First-principles data

Calculations on the gas-phase dissociative electron attachment e⁻ + iBu → C3H6 + CH3⁻ (parent molecule: isobutyl radical) with B2GP-PLYP-D3(BJ)//ωB97X-D3(BJ) (remark: not checked against measurements) yield a 0 K thermochemical limit for the reaction of 0.92 eV. Calculations on the gas-phase dissociative ionization e⁻ + AuMe → Au + CH3⁺ + 2 e⁻ with CCSD(T)//ωB97X-D3(BJ) (remark: not checked against measurements) yield a 0 K thermochemical limit for the reaction of 12.48 eV. Calculations on the gas-phase dissociative ionization e⁻ + AlMe3(SMe2) → AlMe2(SMe2) + CH3⁺ + 2 e⁻ with CCSD(T)//ωB97X-D3(BJ) (remark: not checked against measurements) yield a 0 K thermochemical limit for the reaction of 13.40 eV. With PBE0-D3(BJ)//ωB97X-D3(BJ), we obtain for the gas-phase dissociative ionization e⁻ + Y(vinyl)Cl2 → YCl2⁺ + C2H3 + 2 e⁻ (remark: not checked against measurements) a 0 K thermochemical limit for the reaction of 9.97 eV. With r²SCAN-D4//ωB97X-D3(BJ), we obtain for the gas-phase dissociative electron attachment e⁻ + SiPhCl2 → SiCl2 + Ph⁻ (remark: not checked against measurements) a 0 K thermochemical limit for the reaction of 1.69 eV. Calculations on the gas-phase dissociative ionization e⁻ + SnF4 → SnF3 + F⁺ + 2 e⁻ with CCSD(T)//ωB97X-D3(BJ) (remark: not checked against measurements) yield a 0 K thermochemical limit for the reaction of 22.00 eV. With B2GP-PLYP-D3(BJ)//ωB97X-D3(BJ), we obtain for the gas-phase dissociative electron attachment e⁻ + GaMe2Cl → GaMe2⁻ + Cl (remark: not checked against measurements) a 0 K thermochemical limit for the reaction of 3.77 eV. With ωB97M-V//ωB97X-D3(BJ), we obtain for the gas-phase electron-impact dissociative ionization e + TiF$_{2}$(OH)$_{2}$ → TiF(OH)$_{2}$⁺ + F + 2e (remark: not checked against measurements) a 0 K thermochemical limit for the reaction of 13.67 eV. Calculations on dissociative electron capture by gaseous RhH(PF$_{3}$)$_{2}$ to give Rh(PF$_{3}$)$_{2}$ + H⁻ with r²SCAN-D4//ωB97X-D3(BJ) (remark: not checked against measurements) yield a 0 K thermochemical limit for the reaction of 2.08 eV. With r²SCAN-D4//ωB97X-D3(BJ), we obtain for the gas-phase dissociative electron attachment e⁻ + AlMe3(PH3) → AlMe2(PH3) + CH3⁻ (remark: not checked against measurements) a 0 K thermochemical limit for the reaction of 3.31 eV. Calculations on the gas-phase dissociative ionization e⁻ + AlH3(PH3) → AlH2(PH3) + H⁺ + 2 e⁻ with B2GP-PLYP-D3(BJ)//ωB97X-D3(BJ) (remark: not checked against measurements) yield a 0 K thermochemical limit for the reaction of 17.10 eV. Calculations on the gas-phase electron-impact dissociative ionization IrO$_{2}$Br$_{2}$ + e⁻ → Br⁺ + IrO$_{2}$Br + 2e⁻ with CCSD(T)//ωB97X-D3(BJ) (remark: not checked against measurements; some of this molecule's thresholds have a large triples correction) yield a 0 K thermochemical limit for the reaction of 12.37 eV.